Calculations on hexagonal BaSrIn4 [No. 187] with r2SCAN yield a Ba 5p electron count per atom (filled states) of 5.9, a barycentre of the filled part of the Ba 5p band referenced to the Fermi energy of -14.08 eV, an In 5s electron count per atom (filled states) of 1.2, a barycentre of the filled part of the In 5s band referenced to the Fermi energy of -5.83 eV, an In 5p electron count per atom (filled states) of 2.5 and a barycentre of the filled part of the In 5p band referenced to the Fermi energy of -2.33 eV.